DFT results

- a-SiO₂ with a surface fluorine concentration of 4.1 at./nm², etch step (*O)2SiF2 + CF3(g) → (*O)SiF2(CF3) + *O• (CF3• breaking the Si-O back bond, from the Si side), at a site with one Si that starts bonded to F at 1.56, F at 1.58, O at 1.60 and O at 1.61 Å, whose 1.61 Å bond breaks, 1.45 nm² cell: HSE06-D3(BJ)//r2SCAN+rVV10 with a ωB97M-V cluster correction (remark: not checked against measurements; one patch of a glass that a learned potential made; one site of one small amorphous model; the surface is metastable, as it has a lower form) reactant adsorption energy (negative if bound) -0.22 eV
- non-crystalline Si₃N₄ with surface concentrations [NH₂] = 4.3 nm⁻² and [NH] = 4.3 nm⁻², etch step (*N)3Si(NH2) + HF(g) → (*N)3SiF + NH3(g) (HF replacing NH2, with a neighbouring group of the surface as the proton's relay), at the Si that starts bonded to N at 1.72, N at 1.75, N at 1.77 and N at 1.77 Å, whose 1.72 Å bond breaks, 1.16 nm² cell: r2SCAN+rVV10 (remark: not checked against measurements; one patch of a glass that a learned potential made; one site of one small amorphous model; the surface is metastable, as it has a lower form) reactant adsorption energy (negative if bound) -1.01 eV
- hydroxylated rutile SnO₂(110) with 4.7 on-top OH and 4.7 bridging OH per square nanometre, reaction OH* + EtOH → OEt* + H2O (surface group's replacement), 1.29 nm² cell: RPBE//r2SCAN+rVV10 (remark: not checked against measurements; sensitive to the slab's thickness) adsorption energy before reaction (negative if bound) -0.12 eV, reaction energy after desorption of the gaseous product, relative to the separated reactants 0.45 eV, reaction energy for the lowest-energy site found, between separated reactants and separated products 0.31 eV, product-complex energy relative to the separated reactants (products adsorbed, not yet desorbed) 0.34 eV, E_des of the gaseous product 0.11 eV
- H-covered Si(111), reaction GeCl2(g) + H* → GeHCl2* (insertion in a surface bond) at a surface Si atom, 1.15 nm² cell: ωB97M-V//r2SCAN+rVV10 (remark: not checked against measurements) adsorption energy before reaction (negative if bound) -0.35 eV, E_rxn (product vs. separated reactants) -0.87 eV
- hydroxylated α-Al2O3(0001), with 15.3 bridging OH per nm², reaction (O)2AlEt* + H2O → (O)2Al(OH)* + C2H6 (co-reactant's ligand exchange; following O-H* + AlEt3 → O-AlEt2* + C2H6 and then O-H* + O-AlEt2* → (O)2AlEt* + C2H6; the grafted Al is bonded to two O and one OH of the surface), 1.37 nm² cell: r2SCAN+rVV10 (remark: not checked against measurements) adsorption energy before reaction (negative if bound) -0.67 eV, reaction energy after desorption of the gaseous product, relative to the separated reactants -1.58 eV, product-complex energy relative to the separated reactants (products adsorbed, not yet desorbed) -1.84 eV, E_des of the gaseous product 0.26 eV
- H-terminated Ge(111) (one H per surface Ge atom), etch step (*Ge)SiBr3 + HBr(g) → *GeH + SiBr4(g) (HBr breaking the last Si-Ge back bond), 1.25 nm² cell: HSE06-D3(BJ)//r2SCAN+rVV10 (remark: not checked against measurements) reactant adsorption energy (negative if bound) -0.30 eV, relative energy of the separated products (separated reactants = 0) 0.14 eV
- clean GaN(10-10), reaction N2H4(g) → N2H3* + H* (dissociative adsorption; N2H3 goes to the Ga atom and H to the N atom) at two top atoms that face each other across a trough (bare Ga and bare N), 1.32 nm² cell: r2SCAN+rVV10 (remark: not checked against measurements) adsorption energy before reaction (negative if bound) -2.18 eV, E_rxn (product vs. separated reactants) -2.64 eV
- otherwise unpassivated AlN(101̄0) surface, reaction GaCl3(g) + NH2* → NH(GaCl2)* + HCl(g) (exchange with a surface group; the two bonds swap partners) at a surface Al atom, a neighbouring N bears H, 1.23 nm² cell: HSE06-D3(BJ)//r2SCAN+rVV10 (remark: not checked against measurements; the reference surface relaxed to a lower form; the surface rearranged as it relaxed) adsorption energy before reaction (negative if bound) -4.09 eV, reaction energy after desorption of the gaseous product, relative to the separated reactants -1.43 eV
- hydroxylated monoclinic HfO₂(1̄11), with 2.3 terminal OH and 2.3 bridging OH per nm², reaction O-H* + SiMeCl3 → O-SiMeCl2* + HCl (first ligand exchange), 1.31 nm² cell: HSE06-D3(BJ)//r2SCAN+rVV10 (remark: not checked against measurements; that state lies past the path's highest saddle) reactant adsorption energy (negative if bound) -1.48 eV